ordered Mg0.5Zn0.5O [Pm]
functional: DFT (PBE)
shortest distance from O to its first shell of neighbours: 2.109 Å
longest distance from O to its first shell of neighbours: 2.182 Å

HfZrTiSiO8 [P2]
functional: r2SCAN meta-GGA
shortest distance from O to its first shell of neighbours: 1.794 Å
longest distance from O to its first shell of neighbours: 2.362 Å

tetragonal caesium superoxide, +2% biaxial strain in the (001) plane
functional: r2SCAN meta-GGA
remark: doubtful
shortest distance from O to its first shell of neighbours: 1.328 Å
longest distance from O to its first shell of neighbours: 1.328 Å

W2O3Se3 [Cmm2]
functional: PBE+D3(BJ)
remark: doubtful
shortest distance from O to its first shell of neighbours: 1.711 Å